Formula & Case & Theory & Remark & Result \\
\hline
3-layer stack of BN in Ab Bc Ca stacking & registry given bottom first, anions in caps & HSE06-D3(BJ) on r²SCAN+rVV10 geometries & not checked against measurements & potential step (top vacuum minus bottom vacuum) 225.5 mV; perpendicular 2D polarization P$_⊥$ (positive from bottom to top) 1.997 pC/m \\
a 4-layer stack of WSe2 in AbA CaC AcA CaC stacking & sites lettered from the bottom, anions in capitals & HSE06-D3(BJ) on r²SCAN+rVV10 geometries & not checked against measurements & potential step (top vacuum minus bottom vacuum) 45.9 mV; perpendicular 2D polarization P$_⊥$ (positive from bottom to top) 0.406 pC/m \\
bilayer of WSSe (S-W-Se from the bottom) on MoSe2 midway between AbA BaB and AbA CbC stacking & stacking notation starts at the bottom, capitals mark anions, common in-plane lattice imposed on the layers & optB86b-vdW & not checked against measurements & potential step (top vacuum minus bottom vacuum) 665.2 mV \\